DFT results

| compound | symmetry | system | theory | remark | result |
|---|---|---|---|---|---|
| cubic Cd3HgS4 | P-43m, #215 | - | PET-MAD-S 1.6 (machine-learned potential) | without LO-TO splitting | highest-frequency Γ mode without LO–TO splitting 286 cm^-1 |
| tetragonal BLuPtRh2 | P4/mmm, #123 | - | OFR2 | - | electronic DOS in a window of about ±0.2 eV centered on the Fermi energy 0.056 states/eV per atom |
| orthorhombic CuMoPtTi | Pmmm, #47 | - | SCAN+rVV10 | - | electronic DOS in a window of about ±0.2 eV centered on the Fermi energy 0.652 states/eV per atom; mean Fermi speed 4.321 10⁵ m/s |
| orthorhombic AsCsLi4PRb | Pmm2, #25 | - | DFT (LDA) | - | calculated bandgap 0.8 eV |
| Hf2PdCu2 | I4/mmm | - | DFT-r2SCAN | without LO-TO splitting | highest-frequency Γ mode without LO–TO splitting 180 cm^-1 |
| tetragonal AlBi2Ga | I-42d, #122 | - | optB88-vdW | - | elastic tensor component C11 54.70 GPa; elastic tensor component C12 26.69 GPa; elastic tensor component C13 26.68 GPa; elastic tensor component C33 55.09 GPa; elastic tensor component C44 25.89 GPa |
| Hf2AlSi2 | Immm | +1.6% biaxial strain in the (010) plane | SG4 | - | cell volume per atom 17 Å^3/atom |
| rhombohedral CdMg4S2Se3 | R3m, #160 | - | DFT-PBEsol | - | elastic tensor component C13 35.76 GPa; elastic tensor component C33 84.00 GPa; elastic tensor component C44 13.70 GPa; VRH Poisson's ratio 0.360; longitudinal sound velocity vl (polycrystalline) 4.657 km/s; aggregate shear-wave velocity VS 2.180 km/s |
| orthorhombic SSn | Cmc21, #36 | (001)-plane biaxial strain: -3% | r²SCAN+rVV10 | - | distance from sulfur to the furthest atom in its first coordination sphere 2.626 Å; perpendicular strain ε⊥ along the (001) normal 3.989 % |
| KScSe2 | R-3m | - | DFT-r2SCAN | - | cell volume per atom 26 Å^3/atom |
| orthorhombic Al4AsBi3 | Pmm2, #25 | - | LMBJ | - | hole eff. mass (directional harmonic avg.) 0.305 m_e |
| trigonal BaCa2Te3 | P-3m1, #164 | - | DFT (LDA) | - | cell volume per atom 33 Å^3/atom |